DFT results

[r2SCAN+rVV10] alpha-cristobalite SiO2 (101) surface carrying 4.9 × 10¹⁴ single silanols/cm², gain peak (mostly the O-H stretch of hydrogen-bonded OH bonded to Si) in the infrared difference spectrum (after less before, reacting groups only, field normal to the surface, 20 cm-1 line width) of the step O-HfCl3* + Me2NNH2 → O-HfCl2(NHNMe2)* + HCl (earlier: HfCl4 binds at O-H and loses Cl as HCl), simulation cell of 1.6 nm² (remark: not checked against measurements; the product may have lower forms): per-cell gain in infrared absorption intensity, given as that of one equally tall line = 140 km/mol
[RPBE//rev-vdW-DF2] the reaction H2O* → OH* + H* on Ir(111) precovered with 1.9 (MeCp) per nm², 1.61 nm² cell: activation energy from the adsorbed reactant = 0.99 eV, reverse reaction barrier with respect to separately adsorbed products = 0.53 eV
[rev-vdW-DF2] reaction Ru(EtCp)2(g) + Al(CH3)3(g) → RuAl(s) + 14/3 CH3CCH(g) + 11/12 C2H4(g) + 7/6 CH4(g) (remark: this method missed its lab check, putting depositions too far uphill): reaction energy without zero-point or thermal corrections = 7.33 eV, reaction Gibbs energy at 200 °C with all gaseous species at partial pressures of 1 bar = 3.16 eV, reaction Gibbs energy at 300 °C with all gaseous species at partial pressures of 1 bar = 2.38 eV, reaction Gibbs energy at 400 °C with all gaseous species at partial pressures of 1 bar = 1.60 eV
[r2SCAN on HSE06 geometries] alpha-aluminum(III) oxide in R-3c, Ge_Al–Cl_O complex, charge +1, spin 1/2, about C1 symmetry, nucleus: Al with 5 O at 1.77 to 2.02 Å and 1 Cl at 2.12 Å, 4.07 Å from the atom with the most spin (remark: this charge is never the stable one; the isotropic part lacks core polarization): ²⁷Al isotropic hyperfine coupling constant = 5.24 MHz, ²⁷Al anisotropic hyperfine constant b (A∥ = a + 2b) = 0.57 MHz